Simulation summary

r²SCAN+rVV10 run on WCoGe (10-10) surface (P-62m, No. 189), film thickness 20.7 Å finished: density of states within about 0.2 eV of the Fermi level = 0.461 states/eV per atom, spin polarisation near the Fermi level = 1.28 %, largest spin moment on one atom = 1.718 μB
EV93 run on PtAu8 (I4/mmm, No. 139) finished: density of states within about 0.2 eV of the Fermi level = 0.290 states/eV per atom
r²SCAN run on Ta6NbCo6 (10-11) surface (R-3m, No. 166), film thickness 12.6 Å finished: density of states within about 0.2 eV of the Fermi level = 1.116 states/eV per atom
AM05 run on BaRu2Ge2 (100) surface (Fddd, No. 70), film thickness 6.3 Å finished: density of states within about 0.2 eV of the Fermi level = 0.847 states/eV per atom
HSE run on MgAgCu (001) surface (P4/nmm, No. 129), film thickness 10.0 Å finished: density of states within about 0.2 eV of the Fermi level = 0.289 states/eV per atom
DFT-LDA run on V4GaGeC2 (11-20) surface (P-6m2, No. 187), film thickness 7.3 Å finished: density of states within about 0.2 eV of the Fermi level = 0.845 states/eV per atom
GGA-PBEsol run on Zr3AlN (Cmcm), (110) surface, 6.4 Å film finished: density of states within about 0.2 eV of the Fermi level = 1.015 states/eV per atom
r²SCAN+SOC run on ScZnIn (10-10) surface (P-62m, No. 189), film thickness 13.1 Å finished: density of states within about 0.2 eV of the Fermi level = 0.634 states/eV per atom
HSE run on paolovite (Pd2Sn), (010) surface plane, film thickness 8.7 Å finished: density of states within about 0.2 eV of the Fermi level = 0.355 states/eV per atom
r²SCAN+D3(BJ)-ATM run on ScAuIn (10-10) surface (P63/mmc, No. 194), film thickness 4.1 Å finished: density of states within about 0.2 eV of the Fermi level = 0.592 states/eV per atom
GGA-PBEsol run on IrCo4Al5 (P4/mmm), (110) surface, 8.1 Å film (remark: doubtful) finished: density of states within about 0.2 eV of the Fermi level = 0.695 states/eV per atom
DFT-LDA run on orthorhombic Ti3Sn (110) surface, film thickness 15.0 Å finished: density of states within about 0.2 eV of the Fermi level = 1.316 states/eV per atom
HSE run on Sc3IrGa2Al3, (10-10) surface slab, thickness ≈ 12 Å, indices referred to the ordered cell, In substituted for the outermost Ga finished: density of states within about 0.2 eV of the Fermi level = 0.507 states/eV per atom
HSE run on BaIn4Ge2 (001) surface (P42/mnm, No. 136), film thickness 8.9 Å (remark: doubtful) finished: density of states within about 0.2 eV of the Fermi level = 0.417 states/eV per atom
GGA-PBEsol run on Hf2NiC (001) surface (Cmcm, No. 63), film thickness 6.7 Å finished: density of states within about 0.2 eV of the Fermi level = 0.606 states/eV per atom
r²SCAN+SOC run on ZrGa2Al (100) surface (I-4m2, No. 119), film thickness 7.7 Å finished: density of states within about 0.2 eV of the Fermi level = 0.495 states/eV per atom